DFT results

Within DFT-PBE, MgZnSi2N4 (space group P21) (-3% uniaxial strain along [001]) is found to have a conduction-band effective mass of 0.35 m_e.